Simulation summary

Task: estimate the HSE06 on r²SCAN geometries result for an O atom (bonded to 2 In and 2 Zn at 2.00 to 2.26 Å) in amorphous In-Zn oxide (In:Zn = 1:5) (defect-free, quenched sample 4) (remark: such values missed their lab check; a learned potential made the glass).
Answer: quadrupole coupling C_Q of ¹⁷O -2.79 MHz

Task: estimate the r2SCAN result for an In atom (bonded to 6 O; 3.66 Å from the defect) at an O vacancy (charge +2; the missing O was bonded to 1 In, 2 Ga and 1 Zn; nearest metals In at 2.4 Å, Ga at 2.5 Å, Zn at 2.7 Å, Ga at 2.8 Å and Zn at 3.2 Å) in amorphous InGaZnO_x (In/Ga/Zn molar ratio 1/4/1) (remark: not checked against measurements; a learned potential made the glass; includes a lasting rearrangement of the glass; without the cell's charged background, about 0.2 eV higher per unit of positive charge; with the core hole its sign may differ).
Answer: initial-state In 1s binding-energy shift (relative to its element's mean in the defect-free film) -0.40 eV and initial-state In 1s binding-energy shift (relative to the same atom without the defect) 0.08 eV

Task: estimate the harmonic transition-state theory on optB88-vdW//rev-vdW-DF2 result for the reaction Rh(CO)* → Rh* + CO* on Si-terminated MnP-type RhSi(011) (axes b < a < c) precovered with 2.5 Cl per nm² (1.58 nm² of surface per periodic cell) (remark: the same calculation in rev-vdW-DF2 missed its lab check on clean surfaces' barriers).
Answer: log10 of the forward rate constant in s⁻¹ (200 °C) -1.4, log10 of the forward rate constant in s⁻¹ (300 °C) 1.1, log10 of the forward rate constant in s⁻¹ (400 °C) 2.8 and log10 of the backward rate constant in s⁻¹ (300 °C, per site at unit coverages) 7.9

Q: What does RPBE give for RuSi (Pm3̄m) (tensile loading in the [211] direction, uniaxial stress state) (remark: past the first instability in r2SCAN)?
A: The true tensile stress (at 7.5% tensile strain) is 13.4 GPa, the true tensile stress (at 10% tensile strain) is 16.1 GPa, the true tensile stress (at 12.5% tensile strain) is 17.8 GPa, the true tensile stress (at 15% tensile strain) is 18.8 GPa, the true tensile stress (at 17.5% tensile strain) is 19.5 GPa and the true tensile stress (at 20% tensile strain) is 19.6 GPa.

Task: estimate the PBEsol ΔSCF on HSE06 geometries result for a Ge atom (bonded to 3 Si at 2.38 to 2.42 Å and 1 Ge at 2.43 Å; 3.8 Å from the defect's centre; 0.7 Å into the Si0.5Ge0.5 from the interface) at a Ge vacancy (charge -1; spin moment 1 μB; 3.5 Å into the Si0.5Ge0.5 from the interface) in a stack of pseudomorphic Si0.5Ge0.5 on Si(001) (remark: atoms' shifts narrowly missed their lab check; one small model of the interface; the mean of any spin-split line).
Answer: core-level Ge 2p binding-energy shift (relative to the mean line inside the Si0.5Ge0.5 without the defect) -0.32 eV

Task: estimate the HSE06 on r²SCAN geometries result for an O atom (bonded to 3 Ga; to 1 In and 2 Ga without the defect; 3.43 Å from the defect) at an O vacancy (charge +2; the missing O was bonded to 3 Ga; nearest metals Ga at 2.0 Å, Ga at 2.1 Å, Ga at 2.2 Å, In at 3.2 Å and Ga at 3.7 Å) in amorphous In-Ga-O with In:Ga = 1:2 (remark: such values missed their lab check; a learned potential made the glass; includes a lasting rearrangement of the glass).
Answer: quadrupole coupling C_Q of ¹⁷O 4.85 MHz

Q: What does RPBE ΔSCF on r²SCAN+rVV10 geometries give for an O atom (bonded to C, and to Ru of the surface; accepting an H bond from O) of intact adsorbed 2,2,6,6-tetramethyl-3,5-heptanedione (enol) on O-precovered Ru(0001) (0.25 ML, hcp sites, 2×2) (surface coverage 0.57 nm⁻²) (remark: its lab check passed, but had no case like this)?
A: The core-level O 1s binding energy (from the Fermi level, calibrated to one measured line) is 531.17 eV.

Q: What does HSE06-D3(BJ) on r²SCAN+rVV10 geometries give for a bilayer of MoSSe (Se-Mo-S from the bottom) on MoSSe (S-Mo-Se from the bottom) midway between AbA BcB and AbA CaC stacking (out-of-plane pressure of 4 GPa, stacking labeled bottom to top, anions in uppercase) (remark: not checked against measurements; sensitive to the layer spacing, which this method didn't relax)?
A: The energy (enthalpy) relative to AbA BcB stacking is 52.63 meV per unit cell.

Task: estimate the r²SCAN+rVV10//rev-vdW-DF2 result for the reaction Rh(acac)(CO)2(g) + 9/2 chd(g) → Rh(s) + 9/2 C6H6(g) + 4 CO(g) + 2 H2(g) + 3 CH4(g) (acac: acetylacetonate, chd: 1,3-cyclohexadiene) (remark: this method missed its lab check, putting depositions too far uphill).
Answer: electronic reaction energy 0.73 eV, reaction free energy with each gas at 1 bar (200 °C) -5.20 eV, reaction free energy with each gas at 1 bar (300 °C) -6.25 eV and reaction free energy with each gas at 1 bar (400 °C) -7.30 eV

Q: What does r2SCAN give for an O atom (bonded to 2 In and 2 Ga at 1.88 to 2.32 Å) in amorphous In-Ga-O with In:Ga = 1:5 (melt-quench model no. 8, without defects) (remark: such values missed their lab check; a learned potential made the glass)?
A: The quadrupole coupling C_Q of ¹⁷O is 1.86 MHz and the field-gradient asymmetry η is 0.79.

Q: What does HSE06 give for the complex formed by Cl at the O position and Nb at the Zr position in monoclinic ZrO₂ (P2₁/c) (charge-state-specific ground-state geometry) (remark: not checked against measurements)?
A: The relaxation volume (charge +1, Fermi level at the valence band top) is 2.1 Å³ and the relaxation volume (charge +1, Fermi level at the conduction band bottom) is 1.5 Å³.

Q: What does PBEsol ΔSCF on r²SCAN+rVV10 geometries give for a C atom (bonded to 3 H and N; one of 3 alike) of intact adsorbed NMe3 on pristine monoclinic HfO₂(1̄11) (surface coverage 0.76 nm⁻²) (remark: its lab check passed, but had no case like this)?
A: The core-level C 1s binding energy (from the vacuum level of the adsorbate-free surface, calibrated to one measured line) is 291.19 eV.

Task: estimate the HSE06 on r²SCAN geometries result for substitutional Ge on the As site at a perfect screw dislocation in GaAs (F4̄3m) (Burgers vector 1/2⟨110⟩, line along ⟨110⟩, core structure: glide set, reconstructed with a double period, one defect per 16.0 Å of line) (remark: the same calculation in r2SCAN missed its lab check in Si).
Answer: binding energy to the dislocation (positive if they attract, charge -1) 0.55 eV

Task: estimate the HSE06 on r²SCAN geometries result for Zn₂SnO₄ (P₄₁₂₂) with 6.25% Hf substitution for Zn (1.5×10²¹ cm⁻³) (ordered neutral dopants, site CN = 6 (O neighbors), undoped-host lattice (r2SCAN), site sym. 2, w/o SOC) (remark: this method missed its lab check; another form is close in energy, and other methods may prefer it).
Answer: Fermi level above the valence band edge 4.965 eV, rise of the absorption edge 1.741 eV, optical effective mass of the electrons 0.577 m_e and unscreened plasma energy 2.72 eV

Task: estimate the transition-state theory on RPBE with r²SCAN+rVV10's prefactor result for a single Cr adatom at an A step (with a square microfacet) of Ag(111) (remark: the same calculation in r2SCAN+rVV10 missed its lab check on barriers; the prefactor is assumed, and may be tenfold off).
Answer: rate per path of descending the step by exchange (25 °C) 4.6e+08 s⁻¹, rate per path of descending the step by exchange (100 °C) 2.3e+09 s⁻¹, rate per path of descending the step by exchange (250 °C) 1.5e+10 s⁻¹ and rate per path of descending the step by exchange (400 °C) 4.2e+10 s⁻¹

Task: estimate the DD-r²SCAN result for As on N's site next to a vacancy of N in wurtzite GaN (P63mc) (net spin 0 μB at charge +3 and 1 μB at charge +2, in a metastable form at charge +2) (remark: one charge is never the lowest (negative U); such values missed their lab check).
Answer: emission width at 0 K (electron capture at charge +3) 0.39 eV